Calculations on a substitutional Bi impurity at the Te site in HfSTe (space group P3̄m1) (1 of 8 replaced) with r2SCAN+D3(BJ) (remark: doubtful) yield a substitution energy of 1.68 eV.
Calculations on a substitutional Mg impurity at the Si site (site 1 of 2) in diplatinum silicide (space group P31m) (1 of 9 replaced) with MS-B86bl yield a substitution energy of 1.27 eV.
Calculations on Ga substituting for Al (site 1 of 3) in Y2Au3Al4Sn (space group C222) (1 in 12) with BEEF-vdW (remark: doubtful: it includes the strain energy of another functional's geometry) yield a substitution energy of 0.36 eV.
Calculations on a substitutional Cr impurity at the Mg site in periclase (magnesium oxide) (1 of 27 replaced) with r²SCAN yield a substitution energy of 3.04 eV.
With r²SCAN, we obtain for P substituting for C in Al2CS (space group P-4m2) (1 in 8) (remark: doubtful) a substitution energy of -0.52 eV.
With r2SCAN+SOC, we obtain for a substitutional Sn impurity at the In site in In₂La₆NO (space group Fm3̄m) (1 of 8 replaced) (remark: doubtful: it includes the strain energy of another functional's geometry) a substitution energy of -0.63 eV.
With PBEsol, we obtain for a substitutional Ge impurity at the Sn site in 2H-tin disulfide (1 of 9 replaced) (remark: doubtful: it includes the strain energy of another functional's geometry) a substitution energy of 0.40 eV.
Calculations on S substituting for Se (site 3 of 3) in NbMoSe3Te (space group P-3m1) (1 in 18) with rVV10 yield a substitution energy of -0.41 eV.
Calculations on Tl substituting for Al in Zr2AgAl (space group P4/mmm) (1 in 8) with vdW-DF-cx (remark: doubtful: it includes the strain energy of another functional's geometry) yield a substitution energy of 1.04 eV.
Calculations on a substitutional Ga impurity at the Si site (site 3 of 6) in P₂PtSi₃ (space group P1) (1 of 24 replaced) with PBEsol yield a substitution energy of 0.64 eV.
Calculations on a substitutional Sb impurity at the Pb site (6-fold site) in lead sesquioxide (space group R3̄) (1 of 16 replaced) with HSE06 (remark: doubtful: it includes the strain energy of another functional's geometry) yield a substitution energy of -1.25 eV.
With r2SCAN-L, we obtain for Sb substituting for As (next to 4 In) in In5Ga2P5As2 (space group Imm2) (1 in 4) (remark: doubtful: it includes the strain energy of another functional's geometry) a substitution energy of 0.62 eV.
Calculations on a substitutional Ge impurity at the Ga site in Ag₂Ga₂S₃Te (space group C2) (1 of 8 replaced) with LDA (remark: doubtful: it includes the strain energy of another functional's geometry) yield a substitution energy of 1.64 eV.
With LDA, we obtain for Mn substituting for Co in RhCo8S8 (space group I4/mmm) (1 in 16) (remark: doubtful: it includes the strain energy of another functional's geometry) a substitution energy of 1.12 eV.
With LDA, we obtain for a substitutional Cd impurity at the Sb site in paraelectric antimony sulfoiodide (1 of 8 replaced) (remark: doubtful: it includes the strain energy of another functional's geometry) a substitution energy of 0.86 eV.
With r2SCAN+D3(BJ)-ATM+SOC, we obtain for a substitutional Sr impurity at the Y site in LaOs₄Y (space group F4̄3m) (1 of 4 replaced) a substitution energy of 1.74 eV.